crystal	case	theory	remark	result
vitreous Zn$_{2}$SiO$_{4}$	reaction Zn-O + H2 → Zn-H + H-O of one molecule with one Zn-O bond, at one 3.4 Å bond picked for a low transition state, with the attacked Zn bonded to 3 O, and the leaving O to 1 Si and 1 Zn at angles of 107° and 120° to the bond, with the molecule beside it, before it reacts	r²SCAN+rVV10	a learned potential made the glass; other bonds change too	separation between the Zn under attack and the departing O 3.65 Å; distance between the attacked Zn and the attacking H of the molecule 2.14 Å; distance of the transferred hydrogen from the incoming molecule's attacking hydrogen 0.76 Å; distance between the leaving-group oxygen and the transferring hydrogen 2.06 Å
vitreous ZnSnO$_{3}$	reaction Zn-O + H2 → Zn-H + H-O of one molecule with one Zn-O bond, at one 2.07 Å bond picked for a low transition state, with the attacked Zn bonded to 4 O, and the leaving O to 3 Zn and 1 Sn at angles of 97°, 111° and 125° to the bond, in the product	r²SCAN+rVV10	a learned potential made the glass; reducing the cations instead may be far more favourable	separation between the Zn under attack and the departing O 3.14 Å; distance between the attacked Zn and the attacking H of the molecule 1.68 Å; distance of the transferred hydrogen from the incoming molecule's attacking hydrogen 1.35 Å; distance between the leaving-group oxygen and the transferring hydrogen 1.01 Å
vitreous InGaZnO$_{4}$	reaction Zn-O + NH3 → Zn-NH2 + H-O of one molecule with one Zn-O bond, at one 2.01 Å bond picked as typical, with the attacked Zn bonded to 4 O, and the leaving O to 2 Zn and 2 In at angles of 107°, 118° and 127° to the bond, in the product	r²SCAN+rVV10	a learned potential made the glass; other bonds change too; the molecule falls apart with next to no barrier	separation between the Zn under attack and the departing O 3.19 Å; interatomic distance from the attacked Zn center to the N of the reacting molecule 2.06 Å; separation of the migrating hydrogen from the molecule-derived nitrogen 2.67 Å; distance between the leaving-group oxygen and the transferring hydrogen 0.99 Å